First-principles data

1. Σ13 (52-70)[0001] symmetric tilt grain boundary in hcp Ru: DFT (r2SCAN) (remark: this method missed its lab check) γ_GB 1.983 J/m2, interfacial excess volume per unit area 0.31 Å
2. the gas-phase dissociative ionization e⁻ + CH3CF2CH3 → CH3CFCH3 + F⁺ + 2 e⁻, parent molecule: 2,2-difluoropropane: CCSD(T)//ωB97X-D3(BJ) thermochemical threshold at 0 K 22.55 eV
3. aqueous species VO2Cl2(OH)²⁻, TBP geometry, singlet: B3LYP-D4/C-PCM with no outer waters d(O–H) of the most positively charged hydrogen 0.970 Å, vibrational zero-point energy 55.1 kJ mol⁻¹, vanadium coordination number (CN) 5
4. a-InGaZnO (In:Ga:Zn = 1:1:2), O atom (bonded to 2 In and 2 Zn; 3.18 Å from the defect) at interstitial H (charge -1; as H on metal; nearest metals Zn at 1.7 Å, Zn at 1.8 Å, Ga at 2.2 Å, Zn at 2.9 Å and Zn at 3.1 Å): HSE06 on r2SCAN geometries (remark: such values missed their lab check; a learned potential made the glass; usually not the lowest form at this charge; includes a lasting rearrangement of the glass) ¹⁷O C_Q 1.87 MHz
5. VSi2 (P6222), 0.2 at.% excess Si: r2SCAN + transition-state theory with r2SCAN vibrations (remark: this method missed its lab check on diffusion in compounds; leaves out a mechanism that could be faster; a lower path may exist) in-plane (basal) diffusion activation energy Q of Si at 300 °C (net atomic transport, not tracer) 3.83 eV, log10[D_Si (cm² s⁻¹)] for net mass transport, not tracer diffusion, at 100 °C, ⊥ c -51.2, log10[D_Si (cm² s⁻¹)] for net mass transport, not tracer diffusion, at 300 °C, ⊥ c -33.2, log10[D_Si (cm² s⁻¹)] for net mass transport, not tracer diffusion, at 400 °C, ⊥ c -28.2, D_0 of Si for net transport (not tracer), ⟂ c 3 cm²/s, ΔV* for Si diffusion ⊥ c (net transport, not tracer) 1.42 atomic volumes
6. the reaction C2H4* → CH2CH* + H* on Al/Ni-terminated NiAl(110) precovered with 6.4 Al(CH3) per nm², 0.94 nm² cell: harmonic transition-state theory on r2SCAN+rVV10//rev-vdW-DF2 (remark: the same calculation in rev-vdW-DF2 missed its lab check on clean surfaces' barriers; the layer rearranges into a higher form than its reference, and a lower one may exist; only an estimate, as no saddle converged) lg(k_fwd/s⁻¹) at 200 °C -2.0, lg(k_fwd/s⁻¹) at 300 °C 0.2, lg(k_fwd/s⁻¹) at 400 °C 1.8, base-10 logarithm of the per-site reverse rate constant in s⁻¹ at 300 °C and unit coverages 6.1, log10 of the probability of reaction per impinging gas molecule at 300 °C, provided the layer does not block it -12.5
7. beta-Si3N4 (P63/m), Y on Si's site, with the pure elements as reservoirs: hybrid DFT (HSE06) (remark: a hybrid suits this metal reservoir poorly; not checked against measurements) ΔH_f (E_F = E_VBM + E_g/2) 1.63 eV, most stable charge state with the Fermi level at midgap -1 e, formation energy (charge 0, Fermi level at VBM) 3.75 eV, formation energy (charge -1, Fermi level at VBM) 4.52 eV
8. O vacancy close to the interface between Al2O3 and 4H-SiC(0001), interface 2 between 4H-SiC (C face, (000-1)) and amorphous Al2O3, 3.1 Å into the Al2O3, 3 Al nearest neighbours: DFT (r2SCAN) (remark: one site in one model; a nearby site is lower; a lower state of another sort isn't counted; the same calculation in HSE06 missed its lab check) (+1/0) charge transition level above the VBM of 4H-SiC 1.21 eV
9. gaseous Hf(NMe2)3(OEt), name: tris(dimethylamido)(ethoxo)hafnium: ωB97X-D3(BJ) ZPE correction 8.582 eV
10. bare (001) surface of C54-TiSi2, C atom (in CH3; bonded to 3 H, and to Si and Ti of the surface) of reacted GaMe3 (split into C2H6Ga (on Si and Ti) and CH3 (on Si and Ti)), surface coverage 0.64 nm⁻²: r2SCAN+rVV10 (remark: the thin slab distorts; the surface is metastable, as it has a lower form; other products may be lower) minimum C–H bond length 1.09 Å, largest bond length d(C–H) 1.12 Å, distance from adsorbate C to the bonded surface Si atom 1.95 Å, distance from adsorbate C to the bonded surface Ti atom 2.70 Å, vertical distance above the highest heavy atom of the adsorbate-free surface 2.0 Å
11. c-BN, S at the N position, defects of charge +1, ignoring scattering from mobile carriers: PBEsol (partly with r2SCAN force constants) + T-matrix and Boltzmann transport (remark: the same calculation in r2SCAN missed its lab check on dopants that give free carriers; the defect's scattering is probably a little low) lattice thermal conductivity (LTC) with 1 × 10^17 defects/cm^3 at room temperature 868 W m-1 K-1, κ_lat(300 K) at a defect concentration of 1×10¹⁸ cm⁻³ 858 W m-1 K-1, lattice thermal conductivity at room temperature for a defect concentration of 1 × 10¹⁹ cm⁻³ 786 W m-1 K-1, lattice contribution to the thermal conductivity at room temperature with 1 × 10²⁰ defects per cm³ 535 W m-1 K-1, k_L (300 K, defect conc. 1e21 cm⁻³) 249 W m-1 K-1
12. aqueous oxidation of the Ge-Ge bond of Ge(GeH3)(SiH3)(OH)-GeH3 (a cluster model of SiGe) by HO2⁻, +3 explicit H2O, 1 M etchant, 1-step oxidation: ωB97M-V/C-PCM//B3LYP-D4 (remark: this method missed its lab check) Gibbs free energy of association of the separated reactants into the reactant complex at 25 °C 22.1 kJ mol⁻¹, Gibbs energy of the transition state relative to the separated reactants (2 Ge-O bonds form, Ge-Ge breaks, O-O breaks and H transfer, 25 °C) 70.0 kJ/mol, Gibbs energy ΔG of the post-reactive complex relative to the reactants at infinite separation (25 °C) -345.6 kJ mol⁻¹